Computed values

crystal, symmetry, case, theory, dopant's formation energy in mid-gap [eV]
Ra2MgH2S2, P-4m2, K on Ra's site, "the study of a defect (r2SCAN, against HSE06's band edges)", 0.75
Cs1 Lu1 Si4 Te10, "I-4, No. 82", boron at the silicon position, "the study of a defect (r2SCAN, against HSE06's band edges)", 0.97
Ta2O5, P4/nmm, Zr on Ta's site, "the study of a defect (r2SCAN, against HSE06's band edges)", 1.24
Cu1 Ga1 S3 Se1 Sn1, "C2/m, No. 12", phosphorus at the sulfur position, "the study of a defect (r2SCAN, against HSE06's band edges)", 1.22
Cl12 Sc2 Sn3, "Pm, No. 6", indium at the tin position, "the study of a defect (r2SCAN+rVV10, against HSE06's band edges)", 0.12
Al1 N1 O1 Zn1, "Pca2_1, No. 29", beryllium at the aluminum position, "the study of a defect (r2SCAN, against HSE06's band edges, with one trapped carrier's self-interaction removed)", 2.19
LiMg15Al2Te18, P-1, Na on Mg's site, "the study of a defect (r2SCAN, against HSE06's band edges)", 0.19
Ga1 N1 O1 Zn1, "Pmn2_1, No. 31", lithium at the zinc position, "the study of a defect (r2SCAN, against HSE06's band edges, with one trapped carrier's self-interaction removed)", 1.75
Zn2SnO4, P4122, Li on Zn's site, "the study of a defect (r2SCAN+rVV10, against HSE06's band edges, with one trapped carrier's self-interaction removed)", 0.94
Ga1 Li1 N4 Ti2, "I-4, No. 82", aluminum at the titanium position, "the study of a defect (r2SCAN, against HSE06's band edges)", 0.86
Ba2 H2 Mg1 S2, "I4/mmm, No. 139", potassium at the barium position, "the study of a defect (r2SCAN, against HSE06's band edges)", 1.50
Ag2PbAl2Sn3S8, P21/c, In on Sn's site, "the study of a defect (r2SCAN+rVV10, against HSE06's band edges)", 0.80
Cd1 O3 Zn2, "R3m, No. 160", lithium at the zinc position, "the study of a defect (r2SCAN+rVV10, against HSE06's band edges)", 0.39
C2 K1 O6 Sc1, "R-3c, No. 167", boron at the carbon position, "the study of a defect (r2SCAN, against HSE06's band edges, with one trapped carrier's self-interaction removed)", 0.13
Al3 As1 Ca12 Ga8 N36 Si12, "P1, No. 1", boron at the silicon position, "the study of a defect (r2SCAN, against HSE06's band edges)", 0.34
As3 Bi1 O6, "P-1, No. 2", germanium at the arsenic position, "the study of a defect (r2SCAN+rVV10, against HSE06's band edges)", 1.63